First-principles data

[PET-OMat-S (machine-learned potential)] Os₃RuTa₁₂ (I4/mmm): polycrystalline shear wave velocity = 2.328 km s⁻¹, θD from elastic constants = 300.9 K
[PET-MAD-S 1.6 (machine-learned potential)] Nb3VN5 (Cm): polycrystalline shear wave velocity = 4.410 km s⁻¹, θD from elastic constants = 659.4 K
[PET-OMat-S+D3(BJ) (machine-learned potential)] K₈Li₃NaP₄ (Imm2): polycrystalline shear wave velocity = 2.426 km s⁻¹, θD from elastic constants = 268.2 K
[DFT (PBEsol)] La4PSe2S (I4/mmm): polycrystalline shear wave velocity = 2.637 km s⁻¹, θD from elastic constants = 293.6 K
[DFT (r2SCAN)] C₄Hf₇Si₂Zr (Cm): polycrystalline shear wave velocity = 3.214 km s⁻¹, θD from elastic constants = 425.5 K
[DFT (r2SCAN)] strontium magnesium pyrophosphate (SrMgP₂O₇) (C2): polycrystalline shear wave velocity = 3.753 km s⁻¹, θD from elastic constants = 542.1 K
[DFT (r2SCAN)] IrPdW₆ (Pm3̄): polycrystalline shear wave velocity = 2.127 km s⁻¹, θD from elastic constants = 285.8 K
[PET-OMAD-S (machine-learned potential)] AsCa₃Cu₃PSb (P6̄2c): polycrystalline shear wave velocity = 3.005 km s⁻¹, θD from elastic constants = 373.7 K
[SevenNet-l3i5 (machine-learned potential)] Ta4Nb2Al7 (R3m): polycrystalline shear wave velocity = 2.563 km s⁻¹, θD from elastic constants = 336.7 K
[PET-OMat-S (machine-learned potential)] Al₁₀AuCuNi₄ (C2): polycrystalline shear wave velocity = 2.991 km s⁻¹, θD from elastic constants = 414.5 K
[PET-MAD-S 1.6 (machine-learned potential)] CdGeMg₄S₄Te₂ (Cm): polycrystalline shear wave velocity = 2.586 km s⁻¹, θD from elastic constants = 309.1 K
[DFT (PBEsol)] As₇O₂₄SbZn₁₂ (P1): polycrystalline shear wave velocity = 1.862 km s⁻¹, θD from elastic constants = 246.9 K